Ag2CdGaF8 (P2/m) / r2SCAN+SOC / Ag orbital moment for magnetization along the b axis: 0.040 μ_B / orbital magnetic moment of silver with spins along [0.64 0 1]: 0.047 μ_B
Mn-Pd-Pt compound Mn₃PdPt₄ (Cmmm, #65) / DFT-r2SCAN / abs(m_spin) on Mn (SOC): 4.04 μ_B / total spin magnetic moment with spin-orbit coupling: 4.27 μB per formula unit
Cu₅Sb (copper antimonide) (Cmmm, #65) / DFT-r2SCAN / σ_abs/V for a small spherical nanoparticle in water at λ = 400–700 nm: 20 μm²/μm³ / σ_abs/V for a small spherical nanoparticle in water at λ = 700–1350 nm: 3.7 μm²/μm³
Rb4LiCu3F12 (I4/mmm) / DFT-r2SCAN / mean net atomic charge of Rb from Bader analysis: 0.90 e / mean net atomic charge of Li from Bader analysis: 0.94 e / mean net atomic charge of Cu from Bader analysis: 1.52 e / mean net atomic charge of F from Bader analysis: -0.76 e
La3Ni3Sb4 (I-43d) / DFT-r2SCAN / computed electronic band gap: 0.00 eV
C12H20Si2 (C2221) / r2SCAN+rVV10 shifted to the HSE06 gap / direct absorption onset at α = 1 μm⁻¹: 6.14 eV / computed blueshift of the absorption onset from the bandgap: 0.09 eV / direct absorption onset at α = 10 μm⁻¹: 6.39 eV / linear absorption coefficient (direct transitions, 589 nm): 0.00 per μm / ideal PCE at 0.5 μm absorber thickness (direct transitions only): 0.0 %
N₂H₈PtI₆ (Fm-3m, #225) / r2SCAN+rVV10 / computed direct gap E_g,dir with spin-orbit coupling included: 0.47 eV
Ni₂ZnP₂ (nickel zinc phosphide) (C2/m, #12) / DFT-r2SCAN / C46: -7.6 GPa